The (110) surface plane of Sr2HfSiO6 (space group No. 225) was studied in r2SCAN meta-GGA, where its surface energy σ equals 1.7 J m⁻².
Within r2SCAN meta-GGA, the (20-21) surface plane of α-Ti is found to have a surface energy σ of 2.2 J m⁻². As measured, Ti (P63/mmc) has a mean surface energy of 1.7 J/m².
Within r2SCAN meta-GGA, the (0001) surface plane of Ca5Zn12GaSb12 (space group No. 162) is found to have a surface energy σ of 0.4 J m⁻².
Within r2SCAN meta-GGA, the (100) surface plane of BaCu8In7O15F (space group No. 8) (remark: may be polar) is found to have a surface energy σ of 0.7 J m⁻².
The (110) surface plane of Cs2SiF6 (space group No. 225) was studied in r²SCAN+rVV10, where its surface energy σ equals 0.3 J m⁻².
Within r2SCAN meta-GGA, the (010) surface plane of monoclinic double perovskite Sr2ScNbO6 is found to have a surface energy σ of 1.3 J m⁻².
The (110) surface of NiIr3 (space group I4/mmm) was studied in r2SCAN meta-GGA, where its surface energy σ equals 2.8 J m⁻².
Within r²SCAN+rVV10, the (0001) surface plane of CaMgW2N4 (space group No. 164) (remark: may be polar) is found to have a surface energy σ of 3.9 J m⁻².
Within r2SCAN meta-GGA, the (001) surface plane of LiBa4Ta3N8 (space group No. 14) is found to have a surface energy σ of 0.8 J m⁻².
Within r2SCAN meta-GGA, the (20-21) surface plane of MgO (space group No. 194) (remark: may be polar) is found to have a surface energy σ of 1.8 J m⁻². Measurements on MgO (Fm-3m) find a surface energy of 1.2 J/m² (single crystal, solid-vapour).
Within r2SCAN meta-GGA, the (010) surface plane of La4Si4O13 (space group No. 2) is found to have a surface energy σ of 0.8 J m⁻².
The (11-23) surface plane of LaNi4B (space group No. 191) (spin-paired calculation) was studied in r2SCAN meta-GGA, where its surface energy σ equals 1.8 J m⁻².
The (11-20) surface of Lu3As5O12 (space group R3) (another cut) was studied in r2SCAN meta-GGA (remark: may be polar), where its surface energy σ equals 0.8 J m⁻².
The (010) surface plane of ordered Cu2Cd0.5Zn0.5GeO4 (space group No. 57) was studied in r2SCAN meta-GGA, where its surface energy σ equals 0.7 J m⁻².
Within r2SCAN meta-GGA, the (211) surface of MgPt3 (space group Pm-3m) is found to have a surface energy σ of 1.9 J m⁻².
The (100) surface plane of CsAcTi2O6 (space group No. 221) was studied in r²SCAN+rVV10 (remark: may be polar), where its surface energy σ equals 0.9 J m⁻².
The (0001) surface of KTi6Bi4Sb4 (space group P6/mmm) was studied in r²SCAN+rVV10, where its surface energy σ equals 0.2 J m⁻².
The (001) surface plane of NbPt3 (space group No. 139) was studied in r2SCAN meta-GGA, where its surface energy σ equals 2.1 J m⁻².
The (001) surface plane of Cu2SiTe3 (space group No. 9) was studied in r²SCAN+rVV10 (remark: may be polar), where its surface energy σ equals 0.5 J m⁻².
The (331) surface plane of ordered RhIn0.5Ga0.5 (space group No. 225) was studied in r2SCAN meta-GGA, where its surface energy σ equals 1.3 J m⁻².
The (30-31) surface plane of ScMoGe (space group No. 189) was studied in r2SCAN meta-GGA, where its surface energy σ equals 1.8 J m⁻².
The (100) surface plane of Sr7Sn23Sb2O32 (space group No. 1) was studied in r2SCAN meta-GGA, where its surface energy σ equals 0.3 J m⁻².
The (001) surface of TaVO5 (space group P4/n) was studied in r²SCAN+U+rVV10, where its surface energy σ equals 0.7 J m⁻².
The (010) surface plane of Ag3Au8 (space group No. 12) was studied in r2SCAN meta-GGA, where its surface energy σ equals 1.1 J m⁻².